Computed values

Calculations on 4Hb-tantalum disulphide with DFT (LDA) yield a near-Fermi-level density of states (DOS, window half-width ≈ 0.4 eV) of 0.505 states/eV per atom.

With DFT-PBEsol, we obtain for the Au-In-Bi compound Au₂In₃Bi₂ (#42) a cell volume per atom of 23.9 Å3/atom.

With OFR2, we obtain for NpS (Fm-3m) a cell volume per atom of 20.7 Å3/atom.

With PBEsol+DMFT, we obtain for wolframite-type nickel(II) molybdate (uniaxially strained by +0.8% along [010]) a largest persistent d-electron local moment in the paramagnet of 1.839 μ_B and a highest instantaneous on-site magnetic moment of the d electrons of 1.889 μ_B.

With DD-RSH-CAM, we obtain for C34H26 (P-1) a computed Eg of 3.20 eV.

With DFT (LDA), we obtain for GeN₄SnZn₂ (#31) a computed lowest direct band-gap energy E_dir of 0.740 eV.

Calculations on indium tellurate (#64) with DFT-r2SCAN yield a computed lowest direct band-gap energy E_dir of 0.168 eV.

With TASK, we obtain for LaSeO (Cmce) an average electron effective mass of 0.51 m_0.

With SevenNet-l3i5 (machine-learned potential), we obtain for BaIn4O7 (Pmmn) a G_Hill of 21.40 GPa, a modulus of elasticity (Hill average) of 58.53 GPa, a ν (Hill average) of 0.367, an aggregate compressional wave velocity VP of 4.184 km/s, a transverse elastic wave velocity in the polycrystal of 1.916 km/s and an elastic Debye temperature θD of 250.9 K.

With PET-OMat-S (machine-learned potential), we obtain for Al₅As₇Ga₃P (#160) (P = 4.5 GPa) a cell volume per atom of 21.9 Å3/atom.

With GFN1-xTB (tight binding), we obtain for GeSi7 (R-3m) (+0.8% biaxial strain in the (0001) plane) a near-Fermi-level density of states (DOS, window half-width ≈ 0.2 eV) of 0.707 states/eV per atom, a total energy per atom referenced to zero strain of 1.756 meV per atom and a mean biaxial stress (tension positive) of 1.502 GPa.

With PET-MAD-S 1.6+D3(BJ) (machine-learned potential), we obtain for Na4ZnSb2 (R-3m) an elastic tensor component C11 of 37.12 GPa, an elastic tensor component C12 of 7.86 GPa, an elastic tensor component C13 of 5.39 GPa, an elastic tensor component C33 of 50.66 GPa and an elastic tensor component C44 of -4.09 GPa.

Calculations on HP1-silicon(IV) sulfide (sheared by +2.4% between the [010] and [100] axes) with r2SCAN+rVV10 yield a computed lowest direct band-gap energy E_dir of 3.777 eV.

With TASK, we obtain for TiSn₃O₈ (titanium tin oxide) (#71) a computed lowest direct band-gap energy E_dir of 3.172 eV.

With DFT-PBEsol, we obtain for the Hf-Hg-Ga compound HfHgGa₂ (#123) a cell volume per atom of 17.9 Å3/atom.

With DFT-PBEsol, we obtain for Cs₃Ag₂I (cesium silver iodide) (#123) a B0 of 10 GPa.

Calculations on iron diboride (#59) with vdW-DF-cx yield a near-Fermi-level density of states (DOS, window half-width ≈ 0.2 eV) of 0.297 states/eV per atom.

With DFT-PBEsol, we obtain for Al₂Cu₄InS₄ScSe₄ (#5) (under biaxial strain of +2% in the (100) plane, other dimensions fixed) a total energy per atom referenced to zero strain of 7.966 meV per atom and a mean biaxial stress (tension positive) of 3.082 GPa.

With PBEsol+U, we obtain for Sr₂UZnO₆ (strontium uranium zinc oxide) (#225) a minimum optical phonon frequency ω_min at the Γ point (imaginary modes negative) of -182.2 cm^-1.

Calculations on CuZr₂Sb₃ (copper zirconium antimonide) (#115) with DFT-HSE06 yield a computed Eg of 0.00 eV.

With DFT-HSE06, we obtain for WAu3 (Pmmn) (+0.75% uniaxial strain along [010]) a cell volume per atom of 16.8 Å3/atom.

Calculations on Rh2RuAl4 (R3m) (-1% biaxial strain in the (0001) plane) with r2SCAN+rVV10 (remark: doubtful: the average over energy may be far from the value at the Fermi level itself, and can even change the other way) yield a near-Fermi-level density of states (DOS, window half-width ≈ 0.2 eV) of 0.538 states/eV per atom.

Calculations on GeSb6S10 (R-3m) (+3% biaxial strain in the (0001) plane) with r2SCAN+rVV10 yield a strain along the (0001) plane normal of -2.942 %.

Calculations on As₄GeS₇ (#164) (in the unit cell of GeSb₄S₇) with HSEsol yield a computed lowest direct band-gap energy E_dir of 1.037 eV.

With DFT-r2SCAN, we obtain for ClNi₂PSb₂ (#4) a near-Fermi-level density of states (DOS, window half-width ≈ 0.4 eV) of 0.353 states/eV per atom.

With HSE03, we obtain for S₇SeSn₂Zr₂ (#156) a computed lowest direct band-gap energy E_dir of 1.694 eV and a median energy of optical excitations of 5.482 eV.

Calculations on tetragonal perovskite strontium tin oxide (+3% (001) biaxial strain) with DFT-r2SCAN yield an average electron effective mass of 0.28 m_0.

With DFT-r2SCAN, we obtain for the U-Mn compound U₂Mn (#191) (remark: doubtful) a magnetic moment per atom of 0.63 μB per atom.

Measurements on Mn0.50Zn0.50 (alloy, β1, CsCl type, Pm-3m) find an ordered moment of 3.4 μB (for Mn, canted, total Mn moment, neutron diffraction). Calculations on the Mn-Zn compound MnZn (#123) with vdW-DF-cx yield a near-Fermi-level density of states (DOS, window half-width ≈ 0.2 eV) of 0.739 states/eV per atom, a mean Fermi speed of 3.936 10⁵ m/s, a DOS spin polarization near EF of -43.98 % and a maximum local spin moment of 2.804 μ_B.

Calculations on Ag₂AsCs₄P (#38) with DFT-r2SCAN yield a cell volume per atom of 36.1 Å3/atom.

With DFT-PBEsol, we obtain for the Ti-Fe-Ga compound TiFeGa (#107) a minimum optical phonon frequency ω_min at the Γ point (imaginary modes negative) of 186.2 cm^-1.

Calculations on the Co-Cu-Al compound CoCuAl (#216) with EAM (force field) yield a G_Hill of 4.52 GPa, a modulus of elasticity (Hill average) of 13.38 GPa, an elastic tensor component C11 of 126.8 GPa, an elastic tensor component C12 of 106.6 GPa, an elastic tensor component C44 of 2.45 GPa and a ν (Hill average) of 0.480.